Compound; Symmetry; System; Method; Result; lab value
CrO; C2/m; start: HSE06; spin-polarised G0W0 from HSE06; margin from the conduction edge up to the lowest empty d level by G0W0 from HSE06 0.19 eV; -
Ho₄Sr₃O₉; R3; -; DFT-r2SCAN; "density 6.97 g/cm³; energy above competing phases 59 meV/atom"; -
Fe₂PbSrO₅; P4/nmm; -; DFT-r2SCAN; net moment 0.00 μB/atom; -
Tl₄CsI₅; C2/m; -; DFT-PBE; net moment 0.00 μB/atom; -
BaCaSb; I4/mmm; -; r2SCAN+rVV10; "density 4.45 g/cm³; energy above competing phases -45 meV/atom; cohesive energy 3.57 eV/atom; states at Fermi level 0.21 per eV per atom"; -
Ni₂Tl₇F₁₁; I4/mmm; -; r2SCAN+U; "largest atomic moment 1.73 μB; magnetisation 0.00 T; lead of parallel spins over the best other order -58 meV per magnetic atom"; -
Li₅OCl₃; P4/mmm; -; DFT-HSE06; calculated least direct gap 7.09 eV; -
C15 Os₂La; Fd3̄m; -; DFT-PBE; "density 14.80 g/cm³; energy above competing phases 62 meV/atom; cohesive energy 7.03 eV/atom; states at Fermi level 1.22 per eV per atom"; -
VNbK₂Cl₆; P3̄m1; -; r2SCAN+rVV10; "largest atomic moment 2.25 μB; magnetisation 0.00 T"; -
MnLi₃K₂S₄; Ibam; -; DFT-r2SCAN; "largest atomic moment 3.41 μB; magnetisation 0.00 T; size of the spin polarisation at Fermi level 0.0 %; lead of parallel spins over the best other order -189 meV per magnetic atom"; -
Sr2RhH5; P4/nmm; -; r2SCAN+rVV10; "density 4.34 g/cm³; energy above competing phases -9 meV/atom; cohesive energy 3.35 eV/atom"; Sr2RhH5 (fluorite-type metal lattice, Fm-3m): density = 4.2 g/cm³
Zr₂YbO₅; Cmcm; -; DFT-HSE06; calculated band gap 1.59 eV; -